Simulation summary

[transition-state theory on optB88-vdW//r²SCAN+rVV10 (no better than guessing on published processes)] clean Ru(0001) compared with amorphous SiO2 with an OH density of 4.1 nm⁻², initial uptake of bis(ethylcyclopentadienyl)ruthenium after the inhibitor 1,3-dimethylimidazol-2-ylidene (100 Pa; a full layer wherever it stays), precursor partial pressure 10 Pa (remark: r2SCAN+rVV10 missed its lab check on sticking probabilities; first steps on ideal surfaces, not a film's selectivity; one patch of a glass that a learned potential made; the slab has a lower form; this approach missed its lab check on selectivity; uptake on Ru(0001) is rough; uptake on SiO2 is rough): log10 of the Ru(0001)/SiO2 uptake rate ratio at 250 °C = -8.2, log10 of the Ru(0001)/SiO2 uptake rate ratio at 350 °C = -7.3